Calculated properties

wurtzite AlAs (space group P63mc), -1% uniaxial strain along [0001] by GW (G0W0@PBE) → calculated minimum direct band gap 2.366 eV [experimental value: unstrained AlAs (F-43m): smallest direct gap = 3.1 eV]
Sn3Cl4Br2 (space group P-3m1) by rev-vdW-DF2 → calculated minimum direct band gap 2.276 eV
NaCdI3 (space group R-3), (0001)-plane biaxial strain: -1% by r²SCAN → calculated minimum direct band gap 2.997 eV
LiCa2AgCl6 (space group R3), pressure: 0.5 GPa by vdW-DF → calculated minimum direct band gap 3.936 eV
RbMgBiCl6 (space group P312), pressure: 4.5 GPa by WC → calculated minimum direct band gap 3.868 eV
ordered Ga0.4Al0.6P0.2As0.8 (space group Imm2), cell parameters taken from In2Al3PAs4 by HSE03 → calculated minimum direct band gap 1.458 eV
Li10Zn4O9 (space group P4_2/nmc), (001)-plane biaxial strain: +1.5% by HSE06 → calculated minimum direct band gap 4.057 eV, direction-averaged hole mass mh (harmonic mean) 1.797 m₀, E_strain 2.577 meV/atom, mean in-plane stress σ∥ (positive = tensile) 2.877 GPa
Na2MgSnCl6 (space group R3) by HSE06 → calculated minimum direct band gap 4.557 eV